* CrTiNbN3 (space group P3m1), -3% biaxial strain in the (0001) plane, other dimensions held: GGA-PBE degree of spin polarisation around EF -0.20 %, average in-plane stress (σxx + σyy)/2 (tensile > 0) -22.58 GPa
* B1 strontium monotelluride, +2.4% uniaxial strain along [001]: GGA-PBE (remark: without LO-TO splitting) highest Γ-point phonon frequency 114 cm-1